Computed values

r2SCAN+rVV10 run on WMoO6, sheet (remark: doubtful) finished: E_vac − E_VBM = 8.58 eV
HSE06 run on Ti2N2ClBr, sheet, on the lattice of Zr2N2ClBr (remark: doubtful) finished: E_vac − E_VBM = 7.76 eV